Calculated properties

Formula	Symmetry	Case	Functional	Remark	Result
Al₄Co₅Fe	P4/mmm	under 15 GPa	DFT-PBEsol	-	density of electronic states g(E) within roughly 0.2 eV on either side of the Fermi level 0.457 states/eV per atom; degree of spin polarisation around EF -1.11 %; highest spin moment of any atom 2.679 μ_B; magneto-crystalline anisotropy energy per atom (positive values indicate an easy axis) 0.012 meV atom⁻¹; volumetric magnetocrystalline anisotropy Kmc (positive for easy axis, negative for easy plane) 0.190 MJ/m³; orbital magnetic moment of the most magnetic element 0.046 μ_B
FeN	I4/mmm	-	DFT-PBEsol	-	transverse acoustic velocity vT in polycrystalline form 3.460 km s⁻¹; elastic-constant Debye temperature TD 577.0 K
Mo₂WS₂Se₄	Cm	-1.2% equibiaxial strain in (001)	r²SCAN+D3(BJ)	-	V/N 19 A^3/atom
CuNi₂Rh₄Co	P4mm	-	DFT-PBEsol	-	density of electronic states g(E) within roughly 0.2 eV on either side of the Fermi level 1.531 states/eV per atom; degree of spin polarisation around EF 2.66 %; G_VRH 111.9 GPa; VRH Young's modulus 290.8 GPa; second-order elastic constant C11 408.3 GPa; second-order elastic constant C12 132.0 GPa
Bi₂HgHf₆	P6̄2m	-	HSEsol	-	theoretical electronic band gap 0.0 eV
VRu₂O₆	P4₂/mnm	-	DFT-PBEsol	-	bulk modulus K 279 GPa
C₂₆H₂₈N₄O₂	P2₁/c	under 0.5 GPa	HSE06+D3(BJ)	doubtful: the cell isn't fully relaxed	theoretical lowest direct band-gap energy E_dir 2.772 eV
Zr2NiGa	P4/mmm	-	DFT-PBEsol	-	formation enthalpy -0.5 eV per atom